- W-doped InGaZnO4 (R3m, 25% of Zn sites substituted, 3.1×10²¹ cm⁻³), crystal with Ga and Zn in separate layers, periodic array of neutral dopants, at the undoped r2SCAN lattice, site symmetry m, no spin-orbit coupling: HSE06 on r2SCAN geometries (remark: not checked against measurements; another form is close in energy, and other methods may prefer it; the Fermi level is uncertain) Fermi energy EF above the conduction-band minimum (CBM) 2.304 eV
- otherwise adsorbate-free Ge(001)-(2×1) capped by one monolayer of Si, reaction Cl* + H* → HCl(g) (recombinative desorption) at neighbouring atoms of two dimers in one row (Si-Cl and Si-H), 2.56 nm² cell: transition-state theory on rev-vdW-DF2//r2SCAN+rVV10 (remark: r2SCAN+rVV10 missed its lab check on barriers; a state with two lone dangling bonds may have a lower, spin-polarized form; the products lie above the transition state; the saddle may be that of another motion) common logarithm of the reaction rate constant over the barrier (s⁻¹) at T = 300 °C -3.4, common logarithm of the reaction rate constant over the barrier (s⁻¹) at T = 400 °C -0.8, common logarithm of the reaction rate constant over the barrier (s⁻¹) at T = 500 °C 1.1
- sixth intermediate in the aqueous cleavage of the Si-N bond of Si(NH2)3-NHSi(CH3)3 (a cluster model of SiCN) by water (helped by H3PO4), 3 further explicit waters, etchant at 1 mol/L, associative path; at this point: adduct: B3LYP-D4/C-PCM Si–N_LG distance (LG: leaving group) 1.932 angstrom
- the gas-phase ion-pair formation e⁻ + IrFCl2 → IrFCl⁺ + Cl⁻ + e⁻: ωB97M-V//ωB97X-D3(BJ) (remark: not checked against measurements) thermodynamic threshold (T = 0 K) 9.12 eV
- polar orthorhombic (Pca21) Hf0.5Zr0.5O2 with Ga on 6.25% of the cation sites and compensating vacancies on 1.56% of the O sites, (111) film at 0% biaxial strain, one quasi-random Hf15Zr15Ga2O63 cell, uniform polarization reversal with the polar and spacer layers swapping roles: LDA (remark: not checked against measurements) energy barrier to polarisation reversal, ΔEb 43.3 meV per formula unit, ΔE(reversed − initial), same dopant site occupancy 23.7 meV per formula unit, spontaneous polarization Ps (half the switched charge along c) 48.1 μC/cm²
- Hf0.5Zr0.5O2 in the tetragonal P42/nmc structure with Sr replacing 6.25% of the cations, charge-balanced by vacancies on 3.12% of the O sites, clamped to the polar phase's (001) plane at 0% biaxial strain, in its own lowest orientation, one quasi-random Hf15Zr15Sr2O62 cell: LDA (remark: not checked against measurements; the tetragonal cell is distorted, and is tetragonal only on average) min(apc, bpc, cpc) 5.002 angstrom, bpc (apc ≤ bpc ≤ cpc) 5.053 angstrom, longest pseudocubic lattice parameter 5.219 angstrom
- gaseous Y(SH), name: (sulfanyl)yttrium: ωB97M-V//ωB97X-D3(BJ) energy change of the cation on relaxation from the neutral geometry -0.02 eV, energy of the optimised anion relative to the vertically formed anion -0.08 eV
- rutile titanium dioxide, Al interstitial defect (Al_{i}), with the pure elements as reservoirs: rev-vdW-DF2 with HSE06 band edges (remark: a lower state may be missing; not checked against measurements) ΔHf (EF = E_VBM + Eg/2) -5.29 eV, stable charge state q at midgap EF 3 e
- gas-phase dissociation AuMe(N2) → Au(N2) + CH3: CCSD(T)//ωB97X-D3(BJ) (remark: not checked against measurements; a ligand is only loosely held, with no true bond) 0 K bond dissociation energy 3.20 eV
- CH3CHNCH3 on Ru/Si-terminated RuSi(110) (CsCl prototype): optB88-vdW//rev-vdW-DF2 (remark: the same calculation in rev-vdW-DF2 missed its lab check on binding energies) harmonic Gibbs free energy of adsorption at 10 Pa and 200 °C 0.16 eV, harmonic Gibbs free energy of adsorption at 10 Pa and 300 °C 0.40 eV, harmonic Gibbs free energy of adsorption at 10 Pa and 400 °C 0.65 eV
- cubic PtAl2 (platinum dialuminide) [Fm-3m], Al self-interstitial (Al_{i}), in an open site, not as a dumbbell, lowest such form found: r2SCAN + dilute-defect thermodynamics with r2SCAN vibrations (remark: not checked against measurements) base-10 logarithm of the equilibrium number of defects per lattice site at 400 °C in the stoichiometric compound -4.4, log10 of the equilibrium defect concentration per lattice site at 400 °C with 0.2 at.% excess Al -2.2, log10 of the equilibrium defect concentration per lattice site at 400 °C with 0.2 at.% excess Pt -5.5
- amorphous multicomponent oxide with In, Ga and Zn cations in a mole ratio of 2:1:1, In atom (neighbours O at 2.14, 2.17, 2.22, 2.26 and 2.31 Å; H at 1.97 Å; nearest metal Zn at 3.02 Å; 1.97 Å from the defect) at an O vacancy holding one H (charge +1; as H on metal; the missing O was bonded to 2 In, 1 Ga and 1 Zn; nearest metals In at 2.1 Å, Zn at 2.2 Å, In at 2.2 Å, Ga at 2.5 Å and Zn at 3.0 Å): r2SCAN ΔSCF (remark: not checked against measurements; a learned potential made the glass; without the cell's charged background, about 0.2 eV higher per unit of positive charge) ΔBE(In 3d) relative to the In mean in the defect-free film 0.26 eV
- GaN [P63mc], Ge on Ga's site at the threading mixed (a+c) dislocation, Burgers vector 1/3⟨11-23⟩, line along [0001], glide plane (1-100), lowest core structure found, one defect per 10.4 Å of line: dielectric-dependent r2SCAN hybrid on r2SCAN geometries (remark: the same calculation in r2SCAN missed its lab check in Si; may not be converged with the cell's size) dislocation binding energy of the defect with charge +1, positive if attractive 0.82 eV
- neutral Ni atom interacting with a neutral Hg atom in vacuum, lowest electronic state found, relative to the separate atoms: scalar-relativistic MP2 (remark: not checked against measurements) two-body interaction energy at 1.4 Å separation 30.00 eV, two-body interaction energy at 1.5 Å separation 18.87 eV, two-body interaction energy at 1.6 Å separation 11.97 eV, two-body interaction energy at 2 Å separation 1.326 eV, two-body interaction energy at 2.4 Å separation -0.349 eV
- monoclinic InGaZnO4 (IGZO) [P2/m], Rh at the Ga position (Rh_{Ga}), with its cations ordered, in its lowest form at each charge: r2SCAN (remark: not checked against measurements) E(0/+) - E_VBM 0.81 eV, pressure coefficient of the energy separation from the VBM up to the (+1/0) level -5 meV/GPa, linear pressure coefficient of E_CBM − ε(+1/0) 25 meV/GPa
- C54 titanium disilicide, vacancy-assisted diffusion of substitutional Ge on Si sites, path: the lowest for long-range travel along one line: PBEsol (remark: a rival form or path lies close; not checked against measurements) lowest principal value of the elastic dipole difference, saddle point minus orientation-averaged ground state (positive = expansive) -3.4 eV, middle principal value of the elastic dipole difference between the transition state and the orientational average of the ground state, positive for expansion 2.8 eV, max. principal value of the migration dipole tensor, transition state minus orientational average of the ground state (> 0 for expansion) 5.2 eV
- O_i near the a-Al2O3/a-InGaZnO4 interface, 0.5 Å into the amorphous InGaZnO4 from interface 1, bonded to 1 O at charge +2, bonded to 2 Ga + 1 Zn at charge -2: TASK (remark: one site in one model; one charge is only metastable; the glass itself may hold the carrier; includes a wider rearrangement of the stack; the defect moves or rebonds away from this site; not converged with the cell's size; the same calculation in HSE06 missed its lab check) ε(-1/-2) − E_VBM, a-InGaZnO4 -0.05 eV
- the gas-phase dissociation GeMeCl2 → GeMeCl + Cl: ωB97M-V//ωB97X-D3(BJ) (remark: not checked against measurements) 0 K bond dissociation energy 2.57 eV
- reaction Ir(MeCp)(chd)* + O* → Ir(cyclo[C(CH2)CHCHCHCH])(chd)* + OH* on Ir(111), chd: 1,3-cyclohexadiene: RPBE//rev-vdW-DF2 (remark: this method puts whole depositions too far uphill) reaction energy E_rxn, non-interacting separate adsorbates -1.51 eV
- orthorhombic Ga (gallium) [Cmce], r2SCAN structure, axes a < c < b: HSE06 + Boltzmann transport with a constant relaxation time (remark: the same calculation in r2SCAN missed its lab check on Hall coefficients for a constant mean free path; a component's sign depends on the scattering that is assumed; so anisotropic that a polycrystal's value can lie far from the mean) ordinary RH at 295 K (H ∥ a, low-field limit, negative if electron-like) -5.45 ×10⁻¹⁰ m³/C, 295 K ordinary Hall coeff. (low field, B along b, − for electrons, + for holes) -1.10 ×10⁻¹⁰ m³/C, ordinary Hall resistivity per unit field ρH/B at 295 K for weak B along c (negative for electron-like conduction) -8.00 ×10⁻¹⁰ m³/C, ordinary RH at 295 K (low-field limit, directional average, negative if electron-like) -4.85 ×10⁻¹⁰ m³/C
- cubic Al (aluminum) [Fm-3m], free-standing (111) slab, 5.07 nm thick,, 22 atomic layers, 300 K, current along [10-1]: RPBE on rescaled r2SCAN geometries (remark: not checked against measurements) conductance per unit width in the ballistic limit (Fermi energy shifted by -0.2 eV) 77.3 G₀/nm, conductance per unit width in the ballistic limit (Fermi energy shifted by -0.1 eV) 77.2 G₀/nm, conductance per unit width in the ballistic limit (Fermi energy shifted by +0.1 eV) 77.7 G₀/nm, conductance per unit width in the ballistic limit (Fermi energy shifted by +0.2 eV) 78.0 G₀/nm
- Ruddlesden-Popper Sr2TiO4 with 1 K for Sr and 1 Ta for Ti in 4 formula units, lowest arrangement found, stress-free, space group Pmm2, the ideal Ruddlesden-Popper cell's axes a ≤ b: LDA (remark: the same calculation in PBEsol on the r2SCAN+rVV10 structure missed its lab check) ε∞ along a 4.91, clamped-ion permittivity along the b axis 4.91, cc component of the high-frequency dielectric tensor ε∞ 4.65
- cubic Al3Zr (zirconium trialuminide) [Pm-3m], vacancies created by randomly removing Al atoms, 5.8 per 100 lattice sites, or 8% of the Al sites: PBEsol density 4.13 g/cm^3, volume change relative to the perfect crystal with the same number of lattice sites (uncertainty at least 0.5 percentage points) -1.3 %
- m-hafnium oxide, Y at the Hf position (Y_{Hf}), charge 0, spin 1/2, about C1 symmetry, nucleus: O with 2 Hf at 1.99 to 2.10 Å and 1 Y at 2.16 Å, 2.9 Å from the atom with the most spin: r2SCAN on HSE06 geometries (remark: a lower, rearranged state exists; in a test radical the isotropic part was over 25% off the all-electron value) isotropic ¹⁷O hyperfine constant A_iso -7.50 MHz, axial component of the ¹⁷O hyperfine tensor, (A∥ − A_iso)/2 -7.02 MHz
- MgO (magnesium oxide), N interstitial defect (N_{i}): DD-RSH-CAM (remark: a lower state may be missing; this method missed its lab check on levels) free-to-bound emission linewidth at 300 K (electron capture in charge state +1) 1.14 eV
- tetragonal (P42/nmc) ZrO2 with La on 6.25% of the cation sites and compensating vacancies on 1.56% of the O sites, stress-free, one quasi-random Zr30La2O63 cell: HSE06 on r2SCAN+rVV10 geometries (remark: not checked against measurements) E_HOMO − E_HOMO(polar Pca2_1 phase), anion-aligned -0.05 eV, conduction band edge relative to that of the polar Pca21 phase, with levels aligned at the anions 0.55 eV
- dissociative electron ionisation of an isolated MnCl(CO) molecule giving neutral Mn(CO), Cl⁺ and 2 outgoing electrons: r2SCAN-D4//ωB97X-D3(BJ) (remark: not checked against measurements; a ligand is only loosely held, with no true bond) thermodynamic threshold (T = 0 K) 18.07 eV
- aqueous cleavage of the Si-O bond of Si(OH)3-OAl(OH)3⁻ (a cluster model of a silicate of Al) by F⁻, 3 further explicit waters, etchant at 1 mol/L, associative path: ωB97M-V/SMD//B3LYP-D4 (remark: this method missed its lab check; continuum solvation is poor at so high a charge; includes the metal's uptake of water; the metal may hold too few waters; forms with a further bridge, which can be much lower, were left out) Gibbs free energy of the reactant complex relative to the separated reactants at 25 °C 18.8 kJ/mol, relative Gibbs energy of TS1 (Si-F formation, 25 °C, separated reactants taken as zero) 61.7 kJ/mol, Gibbs free energy of the intermediate (adduct) relative to the separated reactants at 25 °C 58.1 kJ/mol, Gibbs free energy of TS2 (Si–O bond cleavage with 2 H transfers) relative to the separated reactants at 25 °C 99.9 kJ/mol, free energy of the product complex with respect to the isolated reactants at 25 °C 57.0 kJ/mol
- trifluoroacetylacetone (enol) adsorbed on bare Ru(0001), coverage 0.99 per nm², intact: rev-vdW-DF2 shortest C(adsorbate)-Ru(surface) bond length 2.20 angstrom
- quartz-type germanium dioxide, H interstitial defect (H_{i}), charge 0, spin 1/2, about C1 symmetry, nucleus: Ge with 3 O at 1.78 to 1.82 Å, with the most spin: r2SCAN on HSE06 geometries (remark: this charge is never the stable one; the sign means little, as η is near 1) nuclear quadrupole coupling constant CQ of ⁷³Ge 24.6 MHz
- scission of CH3CCH* into CH3CC* and H* on Si-terminated MnP-type RhSi(011) (cell axes ordered b < a < c): optB88-vdW//rev-vdW-DF2 (remark: the same calculation in rev-vdW-DF2 missed its lab check) reaction barrier measured from the adsorbed reactant 1.30 eV, apparent activation energy relative to the gas-phase reactant -0.76 eV
- bare Mo(110) surface, reaction TiCl4 → TiCl2* + Cl* + Cl* (in which further bonds part too), 1.12 nm² cell: r2SCAN+rVV10 (remark: an unconfirmed saddle; the saddle may be that of another motion) transition-state Bader charge of the reacting Mo atom 0.01 e, transition-state Bader charge of the reacting Ti atom 1.43 e, transition-state Bader charge of the reacting Cl atom -0.67 e